r2SCAN meta-GGA run on rhombohedral K2TlAsCl6 [R3], neutral thallium antisite on the potassium site (site 1 of 2), 30-atom host supercell finished: calculated largest spacing between adjacent energy levels near the Fermi level = 2.441 eV, calculated electronic gap between occupied and empty levels = 2.441 eV